HSE gives Zn7S2Se3Te2 (R3m, rhombohedral) a mean electron effective mass of 0.15 electron masses.